DFT results

| Formula | System | Functional | Remark | Adsorption energy (negative if bound) [eV] |
|---|---|---|---|---|
| Hf(NMe2)4 adsorbed on bare GaAs(110) | coverage 0.74 per nm², intact | rev-vdW-DF2//r2SCAN+rVV10 | the same calculation in r2SCAN+rVV10 missed its lab check | -1.46 |